DFT results

When Mg3ZrTi2N6 in C2/m is calculated with DFT-r2SCAN, the valence-band separation E_v1 − E_v2 is 0.00 eV.